DFT results

crystal & space group & functional & remark & highest optical phonon frequency at Γ [1/cm] \\
\hline
intermetallic CaLaZnIn & F-43m & MACE-MPA-0 (machine-learned potential) & without LO-TO splitting & 157 \\